(001) orthorhombic YFO surface, terminated by O over 2 O and Y by r²SCAN+U → lowest empty surface level below the bottom of the conduction band 0.14 eV, mean in-plane tensile surface stress 4.4 N/m
Cd2GeSiAs4 (I-4), (001) surface, ending in half a plane of CdGe over 2 As, from the bulk band edges by r²SCAN+rVV10 → ionization energy 4.9 eV